| Formula | Symmetry | System | Method | Result |
|---|---|---|---|---|
| Y$_{3}$Si$_{2}$I | P$\bar{3}$m1, trigonal | (11$\bar{2}$0) surface, 4.1 Å thick layer | GGA-PBEsol | average nearest-neighbor distance ⟨d$_{NN}$⟩ 2.740 angstrom; vertical distance between the film's topmost and bottommost nuclei 2.286 angstrom; minimum nearest-neighbour distance 2.638 angstrom |
| Ga$_{2}$TeSe | Cm, monoclinic | free-standing 2D crystal, 1 layer thick | r²SCAN+D3(BJ) | average nearest-neighbor distance ⟨d$_{NN}$⟩ 2.484 angstrom; thickness t measured between outermost atomic centres 5.090 angstrom; cell length a 3.932 angstrom; b 22.80 angstrom |
| Ga | Cmce | (100) surface, 9.1 Å film | GGA-PBEsol | average nearest-neighbor distance ⟨d$_{NN}$⟩ 2.523 angstrom; vertical distance between the film's topmost and bottommost nuclei 6.809 angstrom; minimum nearest-neighbour distance 2.480 angstrom |
| FeB-type lanthanum monosilicide | - | (010) surface, 4.0 Å thick layer | GGA-PBE | average nearest-neighbor distance ⟨d$_{NN}$⟩ 2.694 angstrom; vertical distance between the film's topmost and bottommost nuclei 2.135 angstrom; minimum nearest-neighbour distance 2.377 angstrom |
| Pt$_{2}$GeSi | - | film, in (100) orientation,, ~7 Å thick ({110} of the parent tetragonal lattice), outermost Ge replaced by Ti | GGA-PBEsol | average nearest-neighbor distance ⟨d$_{NN}$⟩ 2.460 angstrom; thickness t measured between outermost atomic centres 5.013 angstrom; shortest interatomic distance between a substituted site and the remainder of the film 2.446 angstrom |
| Mo | Im-3m | (110) surface, 17.9 Å film | GGA-PBE | average nearest-neighbor distance ⟨d$_{NN}$⟩ 2.692 angstrom; vertical distance between the film's topmost and bottommost nuclei 15.46 angstrom; minimum nearest-neighbour distance 2.650 angstrom |
| Ga$_{3}$Al$_{2}$NP$_{4}$ | R3m, rhombohedral | (11$\bar{2}$0) surface, 7.5 Å thick layer | GGA-PBEsol | average nearest-neighbor distance ⟨d$_{NN}$⟩ 2.191 angstrom; vertical distance between the film's topmost and bottommost nuclei 6.349 angstrom; minimum nearest-neighbour distance 1.812 angstrom |
| W$_{6}$Mo | C2/m, monoclinic | (110) surface, 4.3 Å thick layer | GGA-PBEsol | average nearest-neighbor distance ⟨d$_{NN}$⟩ 2.495 angstrom; vertical distance between the film's topmost and bottommost nuclei 3.102 angstrom; minimum nearest-neighbour distance 2.464 angstrom |
| Fe$_{2}$CoNi | P4/mmm, tetragonal | (110) surface, 4.1 Å thick layer | GGA-PBEsol | average nearest-neighbor distance ⟨d$_{NN}$⟩ 2.346 angstrom; vertical distance between the film's topmost and bottommost nuclei 2.169 angstrom; minimum nearest-neighbour distance 2.338 angstrom |
| NbP | I41md | (110) surface, 5.9 Å film | GGA-PBEsol | average nearest-neighbor distance ⟨d$_{NN}$⟩ 2.452 angstrom; vertical distance between the film's topmost and bottommost nuclei 4.765 angstrom; minimum nearest-neighbour distance 2.363 angstrom |
| Ni$_{2}$AsSb | P$\bar{6}$m2, hexagonal | (11$\bar{2}$0) surface, 5.6 Å thick layer | GGA-PBEsol | average nearest-neighbor distance ⟨d$_{NN}$⟩ 2.392 angstrom; vertical distance between the film's topmost and bottommost nuclei 4.089 angstrom; minimum nearest-neighbour distance 2.330 angstrom |
| Al$_{5}$P$_{4}$As | I$\bar{4}$, tetragonal | (100) surface, 8.8 Å thick layer | GGA-PBE | average nearest-neighbor distance ⟨d$_{NN}$⟩ 2.367 angstrom; vertical distance between the film's topmost and bottommost nuclei 8.028 angstrom; minimum nearest-neighbour distance 2.319 angstrom |
| VAu$_{4}$ | I4/m, tetragonal | (110) surface, 13.8 Å thick layer | GGA-PBE | average nearest-neighbor distance ⟨d$_{NN}$⟩ 2.814 angstrom; vertical distance between the film's topmost and bottommost nuclei 12.72 angstrom; minimum nearest-neighbour distance 2.751 angstrom |
| PtSeTe | P3m1 | (11-20) surface, 3.9 Å film | GGA-PBE | average nearest-neighbor distance ⟨d$_{NN}$⟩ 2.524 angstrom; vertical distance between the film's topmost and bottommost nuclei 2.394 angstrom; minimum nearest-neighbour distance 2.519 angstrom |
| high-temperature clinoenstatite (magnesium metasilicate) | - | (001) surface, 5.0 Å thick layer | GGA-PBE | average nearest-neighbor distance ⟨d$_{NN}$⟩ 1.708 angstrom; vertical distance between the film's topmost and bottommost nuclei 3.689 angstrom; minimum nearest-neighbour distance 1.610 angstrom |
| Ga$_{2}$AlP$_{2}$Sb | P3m1, trigonal | (11$\bar{2}$0) surface, 4.1 Å thick layer | GGA-PBE | average nearest-neighbor distance ⟨d$_{NN}$⟩ 2.371 angstrom; vertical distance between the film's topmost and bottommost nuclei 3.102 angstrom; minimum nearest-neighbour distance 2.308 angstrom |
| Ge$_{2}$SiC | P3m1, trigonal | (11$\bar{2}$0) surface, 7.0 Å thick layer | GGA-PBEsol | average nearest-neighbor distance ⟨d$_{NN}$⟩ 2.080 angstrom; vertical distance between the film's topmost and bottommost nuclei 7.029 angstrom; minimum nearest-neighbour distance 1.769 angstrom |
| In$_{3}$GaSe$_{4}$ | Pm, monoclinic | free-standing 2D crystal, 2L | PBE+D3(BJ) | average nearest-neighbor distance ⟨d$_{NN}$⟩ 2.587 angstrom; thickness t measured between outermost atomic centres 13.60 angstrom; average spacing between neighboring layers 8.250 angstrom |
| NbW$_{2}$ | I4/mmm, tetragonal | (100) surface, 8.0 Å thick layer | GGA-PBE | average nearest-neighbor distance ⟨d$_{NN}$⟩ 2.669 angstrom; vertical distance between the film's topmost and bottommost nuclei 6.550 angstrom; minimum nearest-neighbour distance 2.552 angstrom |
| hexagonal yttrium(III) oxide | P$\bar{3}$m1, trigonal | (0001) surface, 11.6 Å thick layer | r²SCAN | average nearest-neighbor distance ⟨d$_{NN}$⟩ 2.273 angstrom; vertical distance between the film's topmost and bottommost nuclei 10.04 angstrom; minimum nearest-neighbour distance 2.197 angstrom |
| MgZn$_{4}$O$_{5}$ | I$\bar{4}$, tetragonal | (100) surface, 3.6 Å thick layer | GGA-PBEsol | average nearest-neighbor distance ⟨d$_{NN}$⟩ 1.824 angstrom; vertical distance between the film's topmost and bottommost nuclei 2.273 angstrom; minimum nearest-neighbour distance 1.808 angstrom |
| La$_{2}$Ni$_{2}$In | P4/mbm, tetragonal | (100) surface, 7.5 Å thick layer | GGA-PBEsol | average nearest-neighbor distance ⟨d$_{NN}$⟩ 2.574 angstrom; vertical distance between the film's topmost and bottommost nuclei 6.474 angstrom; minimum nearest-neighbour distance 2.426 angstrom |
| Pt2Rh | P-3m1 | (0001) surface, 6.8 Å film | GGA-PBE | average nearest-neighbor distance ⟨d$_{NN}$⟩ 2.742 angstrom; vertical distance between the film's topmost and bottommost nuclei 4.447 angstrom; minimum nearest-neighbour distance 2.742 angstrom |
| Ta2Se | P4/nmm | (100) surface, 8.4 Å film | GGA-PBEsol | average nearest-neighbor distance ⟨d$_{NN}$⟩ 2.651 angstrom; vertical distance between the film's topmost and bottommost nuclei 7.067 angstrom; minimum nearest-neighbour distance 2.587 angstrom |